DFT results

decomposition of adsorbed CH₃C(C)CH to adsorbed CH₃CCH and adsorbed atomic carbon on Al/Sc-terminated Al₃Sc(111); harmonic transition-state theory on RPBE//rev-vdW-DF2; base-10 logarithm of the forward reaction rate constant in s⁻¹ at 200 °C -4.8; base-10 logarithm of the forward reaction rate constant in s⁻¹ at 300 °C -1.8; base-10 logarithm of the forward reaction rate constant in s⁻¹ at 400 °C 0.3